orthorhombic Na$_{2}$PtO$_{2}$(001) covered by cubic BN(110)
functional: r2SCAN+rVV10
work per unit area to separate the interface into two free surfaces: 0.530 J m-2
d$_{min}$ (film–substrate): 2.48 Å
interface dipole: 0.980 eV